{"compound": "monolayer BiOBr/VS2 interface", "method": "r²SCAN+rVV10", "change of vacuum level on adding the sheet [eV]": -0.117}
{"compound": "monolayer PtS2 on In(001)", "method": "r²SCAN+rVV10", "change of vacuum level on adding the sheet [eV]": 1.047}
{"compound": "monolayer phosphorene/Ru(11-20) interface", "method": "r²SCAN+rVV10", "remark": "the sheet didn't stay whole", "change of vacuum level on adding the sheet [eV]": 0.010}
{"compound": "monolayer WSSe (Se side down)/Cu(110) interface", "method": "r²SCAN+rVV10", "change of vacuum level on adding the sheet [eV]": 0.294}
{"compound": "monolayer Sb2Te3/1T-TaSe2 interface", "method": "r²SCAN+rVV10", "change of vacuum level on adding the sheet [eV]": -0.334}
{"compound": "monolayer PtSe2 on Ir(110)", "method": "r²SCAN+rVV10", "change of vacuum level on adding the sheet [eV]": 0.019}
{"compound": "monolayer MoTe2/Cu(100) interface", "method": "r²SCAN+rVV10", "change of vacuum level on adding the sheet [eV]": -0.350}
{"compound": "monolayer ZrNCl/Pd(110) interface", "method": "r²SCAN+rVV10", "change of vacuum level on adding the sheet [eV]": -0.221}
{"compound": "monolayer TiS3/1T-TaS2 interface", "method": "r²SCAN+rVV10", "change of vacuum level on adding the sheet [eV]": -0.073}
{"compound": "monolayer PbI2/1T-TaSe2 interface", "method": "r²SCAN+rVV10", "change of vacuum level on adding the sheet [eV]": -0.082}
{"compound": "monolayer BiOCl/Ga(010) interface", "method": "r²SCAN+rVV10", "change of vacuum level on adding the sheet [eV]": 0.095}
{"compound": "monolayer antimonene/Mg(10-10) interface", "method": "r²SCAN+rVV10", "remark": "the sheet didn't stay whole", "change of vacuum level on adding the sheet [eV]": 0.533}